LDA run on orthorhombic In3AlNSb3 (#38) finished: density of states within about 0.2 eV of the Fermi level = 0.266 states/eV per atom
r²SCAN+rVV10 run on orthorhombic OsNi5 intermetallic (#65) finished: density of states within about 0.2 eV of the Fermi level = 1.300 states/eV per atom
rev-vdW-DF2 run on tetragonal Ga2PN (#123), +2.4% (001) biaxial strain, out-of-plane dimension fixed finished: density of states within about 0.2 eV of the Fermi level = 0.507 states/eV per atom, mean Fermi velocity = 4.974 10⁵ m/s, energy relative to the unstrained cell = 12.61 meV/atom, mean in-plane stress, positive in tension = 5.852 GPa
HSE06 run on AuCu2Sn (Amm2) finished: density of states within about 0.2 eV of the Fermi level = 0.220 states/eV per atom
SCAN+rVV10 run on Ag2AlSn (P4/mmm) finished: density of states within about 0.2 eV of the Fermi level = 0.292 states/eV per atom
v2-sregTM run on D022 TaPd3 finished: density of states within about 0.2 eV of the Fermi level = 0.359 states/eV per atom, mean Fermi velocity = 5.307 10⁵ m/s
HSE06 run on tetragonal lead tantalum oxide (Pb2TaO4) (#139), at p = 2 GPa finished: density of states within about 0.2 eV of the Fermi level = 0.358 states/eV per atom
r²SCAN+D3(BJ) run on trigonal TiSnS2Te2 (#156) finished: density of states within about 0.2 eV of the Fermi level = 0.236 states/eV per atom
HSE06 run on tetragonal Ti4Zn intermetallic (#139) (remark: doubtful: it relaxed to a cell whose proportions differ from the given one's by over 8%) finished: density of states within about 0.2 eV of the Fermi level = 0.744 states/eV per atom
PBEsol run on Nb3FeRh2 (P4/mmm) finished: density of states within about 0.2 eV of the Fermi level = 1.020 states/eV per atom, spin polarisation near the Fermi level = -2.13 %, shear modulus (Hill average) = 69.81 GPa, Young's modulus (Hill average) = 190.4 GPa, elastic constant C11 = 341.9 GPa, elastic constant C12 = 148.2 GPa
r²SCAN+D3(BJ) run on orthorhombic barium silver oxide (BaAgO2) (#63), with the lattice vectors of BaRhO2 finished: density of states within about 0.2 eV of the Fermi level = 0.584 states/eV per atom
PBEsol+SOC run on tetragonal Mg2La3Ag intermetallic (#123) finished: density of states within about 0.2 eV of the Fermi level = 1.098 states/eV per atom
WC run on WAlB MAB phase finished: density of states within about 0.2 eV of the Fermi level = 0.214 states/eV per atom
MGGAC run on hexagonal CeSH (#194), with the lattice vectors of CeSeH finished: density of states within about 0.2 eV of the Fermi level = 1.857 states/eV per atom, spin polarisation near the Fermi level = 100 %, largest spin moment on one atom = 1.008 μB
LDA run on trigonal VWSe3Te (#156) finished: density of states within about 0.2 eV of the Fermi level = 0.444 states/eV per atom, spin polarisation near the Fermi level = 0.85 %, largest spin moment on one atom = 0.587 μB
LDA run on tetragonal ZrPdIn2 intermetallic (#123) finished: density of states within about 0.2 eV of the Fermi level = 0.438 states/eV per atom, mean Fermi velocity = 5.825 10⁵ m/s
PBEsol run on hexagonal barium indium gold arsenide (Ba2InAuAs2) (#187), with the lattice vectors of Ba2AgAuAs2 finished: density of states within about 0.2 eV of the Fermi level = 0.617 states/eV per atom
MS2 run on tetragonal NbRh intermetallic (#123) finished: density of states within about 0.2 eV of the Fermi level = 0.812 states/eV per atom, mean Fermi velocity = 6.218 10⁵ m/s
LDA run on Ta2Ge (I4/mmm) finished: density of states within about 0.2 eV of the Fermi level = 0.502 states/eV per atom, mean Fermi velocity = 5.269 10⁵ m/s
TASK run on WFe2Ni (P4/mmm), at 7.5 GPa finished: density of states within about 0.2 eV of the Fermi level = 0.567 states/eV per atom, mean Fermi velocity = 3.597 10⁵ m/s, spin polarisation near the Fermi level = -15.84 %, largest spin moment on one atom = 1.943 μB
rVV10 run on trigonal Sn2In2STe4 (#164) finished: density of states within about 0.2 eV of the Fermi level = 0.219 states/eV per atom
LDA run on trigonal Al3BP3Sb (#156), at p = 6 GPa finished: density of states within about 0.2 eV of the Fermi level = 0.167 states/eV per atom
SOGGA run on hexagonal lanthanum platinum palladium phosphide (La2PtPdP2) (#187), -1% equibiaxial strain in (0001) finished: density of states within about 0.2 eV of the Fermi level = 0.422 states/eV per atom, energy relative to the unstrained cell = 3.793 meV/atom, mean in-plane stress, positive in tension = -2.644 GPa
HSE06 run on tetragonal WMn2Pt intermetallic (#123) finished: density of states within about 0.2 eV of the Fermi level = 0.382 states/eV per atom, spin polarisation near the Fermi level = 6.35 %, largest spin moment on one atom = 3.359 μB